DFT results

Crystal & System & Method & Remark & Free-surface segregation energy from a substitutional site in bulk Ru (negative if bound) (solute at its most stable site on either fracture surface) [eV] \\
\hline
hcp-Ru STGB (112̄3)[11̄00] with Mn solute & one solute atom per 0.83 nm² & r²SCAN & not checked against measurements; the host has moments that may be an artifact & -1.18 \\